Calculated properties

the gas-phase reaction SnCl3(OtBu) → SnCl2(OtBu) + Cl was studied in PBE0-D3(BJ), where its reactant Sn-Cl distance to the leaving group equals 2.307 Å, its total WMBO to the leaving ligand equals 0.81, its relaxed bond force constant k_relaxed for the bond that dissociates equals 232 N/m, its Q_Bader(L), L = leaving ligand, reactant geometry equals -0.55 e and its non-ZPE-corrected dissociation energy to fragments in their unrelaxed geometries equals 359 kJ mol⁻¹. Within PBE0-D3(BJ), the gas-phase reaction SnF3Cl → SnF3 + Cl is found to have a reactant Sn-Cl distance to the leaving group of 2.264 Å, a total WMBO to the leaving ligand of 0.93, a relaxed bond force constant k_relaxed for the bond that dissociates of 277 N/m, a Q_Bader(L), L = leaving ligand, reactant geometry of -0.49 e and a non-ZPE-corrected dissociation energy to fragments in their unrelaxed geometries of 352 kJ mol⁻¹. Within PBE0-D3(BJ), the gas-phase reaction SnCl2(OH)2 → SnCl(OH)2 + Cl is found to have a reactant Sn-Cl distance to the leaving group of 2.306 Å, a total WMBO to the leaving ligand of 0.82, a relaxed bond force constant k_relaxed for the bond that dissociates of 233 N/m, a Q_Bader(L), L = leaving ligand, reactant geometry of -0.56 e and a non-ZPE-corrected dissociation energy to fragments in their unrelaxed geometries of 367 kJ mol⁻¹. Within PBE0-D3(BJ), the gas-phase reaction SnCl3(NH2) → SnCl2(NH2) + Cl is found to have a reactant Sn-Cl distance to the leaving group of 2.312 Å, a total WMBO to the leaving ligand of 0.80, a relaxed bond force constant k_relaxed for the bond that dissociates of 229 N/m, a Q_Bader(L), L = leaving ligand, reactant geometry of -0.56 e and a non-ZPE-corrected dissociation energy to fragments in their unrelaxed geometries of 358 kJ mol⁻¹. Within PBE0-D3(BJ), the gas-phase reaction SnF2Cl2 → SnF2Cl + Cl is found to have a reactant Sn-Cl distance to the leaving group of 2.273 Å, a total WMBO to the leaving ligand of 0.90, a relaxed bond force constant k_relaxed for the bond that dissociates of 268 N/m, a Q_Bader(L), L = leaving ligand, reactant geometry of -0.50 e and a non-ZPE-corrected dissociation energy to fragments in their unrelaxed geometries of 353 kJ mol⁻¹.